transition-state theory on rev-vdW-DF2//r2SCAN+rVV10 gives the ligand transfer F* + SiHCl(CH3)2 → H* + SiFCl(CH3)2, which hands H to a top Si atom (originally bonded to 3 O and 1 F) on alpha-cristobalite SiO$_2$ (101) surface bearing 4.9 F per square nanometre (1.63 nm² surface cell) (remark: r2SCAN+rVV10 missed its lab check on barriers) a log10 of the rate of crossing the barrier in s⁻¹ (from the gas at 1 Torr, per free site, 150 °C) of -16.6, a log10 of the rate of crossing the barrier in s⁻¹ (from the gas at 1 Torr, per free site, 250 °C) of -13.4, a log10 of the rate of crossing the barrier in s⁻¹ (from the gas at 1 Torr, per free site, 350 °C) of -11.2, a log10 of the rate constant of crossing the barrier in s⁻¹ (from the adsorbed state, 150 °C) of -8.6, a log10 of the rate constant of crossing the barrier in s⁻¹ (from the adsorbed state, 250 °C) of -4.8 and a log10 of the rate constant of crossing the barrier in s⁻¹ (from the adsorbed state, 350 °C) of -2.2.

transition-state theory on rev-vdW-DF2//r2SCAN+rVV10 gives the etch step (*Ge)2(*GeBr)GeBr + HCl(g) → (*Ge)2GeBrCl + *GeHBr (HCl breaking the Ge-Ge dimer bond) on Ge(100)-(2×1), with one Br on each dimer atom (1.28 nm² cell) (remark: r2SCAN+rVV10 missed its lab check on barriers) a log10 of the rate of crossing the barrier in s⁻¹ (from the gas at 1 Torr, per free site, 25 °C) of -22.0, a log10 of the rate of crossing the barrier in s⁻¹ (from the gas at 1 Torr, per free site, 250 °C) of -11.3, a log10 of the rate of crossing the barrier in s⁻¹ (from the gas at 1 Torr, per free site, 600 °C) of -5.4, a log10 of the rate constant of crossing the barrier in s⁻¹ (from the adsorbed state, 25 °C) of -16.0 and a log10 of the rate constant of crossing the barrier in s⁻¹ (from the adsorbed state, 250 °C) of -4.3.

transition-state theory on HSE06-D3(BJ)//r2SCAN+rVV10 with a CCSD(T) cluster correction gives the etch step (*N)2(*NH)GeF + HCl(g) → (*N)2GeClF···*NH2 (HCl adding across the Ge-N back bond (to *NH); Ge in place of the reacting Si atom) on NH$_2$/NH-terminated β-Si$_3$N$_4$(0001) (6.0 NH$_2$/nm², 6.0 NH/nm²) (1.50 nm² surface cell) (remark: r2SCAN+rVV10 missed its lab check on barriers; a higher saddle may lie on the way) a log10 of the rate of crossing the barrier in s⁻¹ (from the gas at 1 Torr, per free site, 250 °C) of -1.8 and a log10 of the rate of crossing the barrier in s⁻¹ (from the gas at 1 Torr, per free site, 600 °C) of 0.0.

transition-state theory on r2SCAN+rVV10 gives the reaction Si3H8(g) → Si3H7* + H* (dissociative adsorption) at the two atoms of one dimer (bare Si and bare Si) on otherwise chlorine-terminated Si(001)-2×1 surface (2.36 nm² supercell) (remark: this method missed its lab check on barriers) a log10 of the rate of crossing the barrier in s⁻¹ (from the gas at 1 Torr, per free site, 400 °C) of 3.3, a log10 of the rate of crossing the barrier in s⁻¹ (from the gas at 1 Torr, per free site, 600 °C) of 2.6, a log10 of the rate of crossing the barrier in s⁻¹ (from the gas at 1 Torr, per free site, 800 °C) of 2.3, a log10 of the rate of crossing the barrier in s⁻¹ (from the gas at 1 Torr, per free site, 1000 °C) of 2.0, a log10 of the rate constant of crossing the barrier in s⁻¹ (from the adsorbed state, 400 °C) of 10.5 and a log10 of the rate constant of crossing the barrier in s⁻¹ (from the adsorbed state, 600 °C) of 10.9.